DFT results

- bare W(110), reaction Mo(cht)(CO)3 → C10H7MoO3* + H* (by C-H scission; Mo(cht)(CO)3 = tricarbonyl(cycloheptatriene)molybdenum) at a full inhibitor layer of butanal (bound by butanal → C4H7O* + ½ H2; 4.0 per nm²), 1.48 nm² cell: r²SCAN+rVV10 Bader charge of the reacting W atom at the transition state 0.11 e, Bader charge of the reacting C atom at the transition state -0.01 e, Bader charge of the reacting H atom at the transition state -0.21 e